Formula & System & Functional & Remark & Result \\
\hline
SiH₃CH₃* → CH₃* + SiH₃* step on Si-terminated tetragonal-phase MoSi₂(112) at a N(CH₃)₂ pre-coverage of 4.0 nm⁻² & 1.24 nm² cell & optB88-vdW//rev-vdW-DF2 & the same calculation in rev-vdW-DF2 missed its lab check on clean surfaces' barriers; the barrier may be too low, as DFT didn't follow the whole path & activation barrier from the adsorbed reactant 1.92 eV; energy of the transition state relative to the gas-phase reactant 1.52 eV \\
SiH₃N(CH₃)₂(ad) → SiH₂N(CH₃)₂(ad) + H(ad) on Co/Si-terminated CoSi(100) precovered with 8.5 × 10¹⁴ Cl atoms/cm² & 1.17 nm² cell & r2SCAN+rVV10//rev-vdW-DF2 & the same calculation in rev-vdW-DF2 missed its lab check on clean surfaces' barriers; the surface itself rearranges; the energy of spin polarization is rev-vdW-DF2's; the layer rearranges into a higher form than its reference, and a lower one may exist; the slab's lower magnetic state isn't used & activation barrier from the adsorbed reactant 0.63 eV \\
dissociation of adsorbed CH₃CH(CH₃)OH into adsorbed CH₃C(CH₃)OH and H on Ir(111) at an EtCp precoverage of 1.9 nm⁻² & 1.61 nm² cell & rev-vdW-DF2 & this method missed its lab check on clean surfaces' barriers & activation barrier from the adsorbed reactant 0.81 eV \\
the reaction CH3CH(CH3)OH* → CH3CH(CH2)OH* + H* on Ru(0001) precovered with 0.6 cymene per nm² & 1.59 nm² cell, cymene: p-cymene & RPBE//rev-vdW-DF2 & the reactant is unbound in this method, so this means little & activation barrier from the adsorbed reactant 1.00 eV \\
MoO₂Br₂* → MoO₂Br* + Br* on Mo(110) precovered with 14.3 Al/nm² & 1.12 nm² cell & rev-vdW-DF2 & this method missed its lab check on clean surfaces' barriers; an adsorbed state may be short-lived; it may split as it lands & activation barrier from the adsorbed reactant 0.18 eV \\
bond-breaking step that turns adsorbed Ti(CH₃)Cl into adsorbed Ti(CH₃) plus chlorine adatom on Si/Ti-terminated Ti₅Si₃(0001) & - & optB88-vdW//rev-vdW-DF2 & the same calculation in rev-vdW-DF2 missed its lab check; the program warned about an electronic state & activation barrier from the adsorbed reactant 0.40 eV \\
the reaction Al(CH3CH(CH2)CH3)2* → Al(CH3CH(CH2)CH3)* + CH3CH(CH2)CH3* on Al/Cu-terminated θ-CuAl2(101) & - & rev-vdW-DF2 & this method missed its lab check & activation barrier from the adsorbed reactant 0.51 eV \\
Ni(CH₂CHCH₂)₂_ad → Ni(CH₂CHCH₂)_ad + CH₂CHCH₂_ad on Ni-precovered NiSi₂(111) (Si-term., 15.6 Ni_ad/nm²) & 1.15 nm² cell & optB88-vdW//rev-vdW-DF2 & the same calculation in rev-vdW-DF2 missed its lab check on clean surfaces' barriers; an adsorbed state may be short-lived; an earlier saddle may be higher; the top lies below the separated reactants or products & activation barrier from the adsorbed reactant -0.06 eV \\
reaction Ru(EtCp)2* → Ru(EtCp)* + (EtCp)* on Al-terminated RuAl(100) precovered with 1.9 CH3CH(CH2)CH3 per nm² & 1.61 nm² cell & optB88-vdW//rev-vdW-DF2 & the same calculation in rev-vdW-DF2 missed its lab check on clean surfaces' barriers; the path may rise further; only an estimate, as no saddle converged & activation barrier from the adsorbed reactant 2.54 eV; energy of the transition state relative to the gas-phase reactant 1.14 eV \\
cleavage of Al(C₂H₅)Br* into Al(C₂H₅)* + Br* on a D0₂₃ ZrAl₃(110) slab terminated by Al & - & r2SCAN+rVV10//rev-vdW-DF2 & the same calculation in rev-vdW-DF2 missed its lab check & activation barrier from the adsorbed reactant 0.09 eV \\
elementary step cyclo[C(CCH₂)CHCHCHCH]* → cyclo[C(CCH₂)CCHCHCH]* + H* on the Co/Si-terminated CoSi₂(110) surface & - & optB88-vdW//rev-vdW-DF2 & the same calculation in rev-vdW-DF2 missed its lab check & activation barrier from the adsorbed reactant 0.61 eV; energy of the transition state relative to the gas-phase reactant -2.21 eV \\
SiClN(C(CH₃)(NCH₃))(CH₃)* → SiN(C(CH₃)(NCH₃))(CH₃)* + Cl* over NiSi(010), Ni/Si termination, axes b < a < c & - & optB88-vdW//rev-vdW-DF2 & the same calculation in rev-vdW-DF2 missed its lab check & activation barrier from the adsorbed reactant 0.41 eV \\
AlH(CH₃)₂* → AlH(CH₃)* + CH₃* on the Al/Rh-terminated RhAl(110) surface with 15.8 preadsorbed Al atoms/nm² & 1.01 nm² cell & optB88-vdW//rev-vdW-DF2 & the same calculation in rev-vdW-DF2 missed its lab check on clean surfaces' barriers; the surface itself rearranges & activation barrier from the adsorbed reactant 0.01 eV; energy of the transition state relative to the gas-phase reactant -1.54 eV \\
Al(N(CH₃)₂)2F → Al(N(CH₃)₂)2 + F (all species adsorbed, Ni₂Al₃(101̄1), Al termination) & - & r2SCAN+rVV10//rev-vdW-DF2 & the same calculation in rev-vdW-DF2 missed its lab check & activation barrier from the adsorbed reactant 1.26 eV; energy of the transition state relative to the gas-phase reactant -2.31 eV \\
reaction SiH₃Cl* → SiH₂Cl* + H* on Si-terminated IrSi(011) (axes b < a < c) precovered with 8.9 Cl per nm² & 1.57 nm² cell & r2SCAN+rVV10//rev-vdW-DF2 & the same calculation in rev-vdW-DF2 missed its lab check on clean surfaces' barriers; the saddle has no imaginary mode on a rigid slab; DFT didn't follow the whole path & activation barrier from the adsorbed reactant 0.60 eV; energy of the transition state less that on the clean surface, both relative to the gas 0.77 eV \\
reaction RuCl2(CO)3* → RuCl2(CO)2* + CO* on Ru/Si-terminated CsCl-type RuSi(110) precovered with 3.1 N(CH3)2 per nm² & 0.97 nm² cell & optB88-vdW//rev-vdW-DF2 & the same calculation in rev-vdW-DF2 missed its lab check on clean surfaces' barriers; the surface itself rearranges; the layer rearranges into a higher form than its reference, and a lower one may exist; further bonds break past the saddle & activation barrier from the adsorbed reactant 0.50 eV; energy of the transition state relative to the gas-phase reactant -2.74 eV; energy of the transition state less that on the clean surface, both relative to the gas -0.08 eV \\
the reaction Ta(NH3)Cp(CO)2* → TaCp(CO)2* + NH3* on N-terminated ε-TaN(10-11) & - & rev-vdW-DF2 & this method missed its lab check; a bond is so stretched that an adsorbate may be little more than its pieces; a pose with a barely broken bond is lower; further bonds break past the saddle & activation barrier from the adsorbed reactant 0.50 eV \\
CC(O)CHC(CF₂)O(ads) → CC(O)CHC(CF)O(ads) + F(ads) on Al/Cu-terminated η2-CuAl(001) in the b < c < a axis setting & - & rev-vdW-DF2 & this method missed its lab check; the surface itself rearranges & activation barrier from the adsorbed reactant 0.18 eV \\
NH* → H* + N* on NH-precovered Rh(211) (9.4 NH/nm²) & 1.07 nm² cell & optB88-vdW//rev-vdW-DF2 & the same calculation in rev-vdW-DF2 missed its lab check on clean surfaces' barriers & activation barrier from the adsorbed reactant 0.87 eV; energy of the transition state less that on the clean surface, both relative to the gas 1.08 eV \\
CCHCHC(ads) → CHCHC(ads) + C(ads) on Pt(111) & - & rev-vdW-DF2 & this method missed its lab check & activation barrier from the adsorbed reactant 1.83 eV \\
CHCCHCC(ads) → CHCC(ads) + CHC(ads) on NiAl(100) with Al termination & - & rev-vdW-DF2 & this method missed its lab check; the barrier may be too low, as DFT didn't follow the whole path & activation barrier from the adsorbed reactant 1.41 eV \\
elementary step Mo(NH₃)P(PF₃)₃* → Mo(NH₃)P(PF₃)₂* + PF₃* on the Mo/N termination of β-Mo₂N(001) & - & optB88-vdW//rev-vdW-DF2 & the same calculation in rev-vdW-DF2 missed its lab check & activation barrier from the adsorbed reactant 0.91 eV \\
CH₃N(C)CH₂CH(CH₃)O(ads) → CH₃N(C)CH₂C(CH₃)O(ads) + H(ads) on the Ni(111) surface & - & RPBE//rev-vdW-DF2 & - & activation barrier from the adsorbed reactant 1.19 eV \\
dissociation of Ta(CH₃)₃Cl₂* into Ta(CH₃)₂Cl₂* and CH₃* on the Si-terminated TaSi₂(101̄2) slab precovered by N(CH₃)₂ at 3.9 per nm² & 1.53 nm² cell & optB88-vdW//rev-vdW-DF2 & the same calculation in rev-vdW-DF2 missed its lab check on clean surfaces' barriers; the layer rearranges into a higher form than its reference, and a lower one may exist; getting through the layer probably has a higher barrier & activation barrier from the adsorbed reactant 2.50 eV; energy of the transition state relative to the gas-phase reactant 1.83 eV \\